Simulation summary

With GGA-PBEsol, we obtain for Al replacing B in BCo2HfRu (#10) (1/6 substitution) a total spin magnetic moment of the cell of 5.465 μ_B and a largest local spin magnetic moment μ_spin of 0.532 μ_B.

Calculations on Te substituting for Br (site 2 of 2) in CaH2PbO2Br2 (Cm) (1 in 8) with GGA-PBEsol yield a total spin magnetic moment of the cell of 1 μ_B and a largest local spin magnetic moment μ_spin of 0.446 μ_B.